Calculated properties

At the r²SCAN+U level, ScWMoO6 (P-31c, no. 163) shows a √⟨u_c²⟩ of O at 298 K of 0.074 Å and an rms thermal displacement of O atoms normal to the c axis at 298 K of 0.070 Å.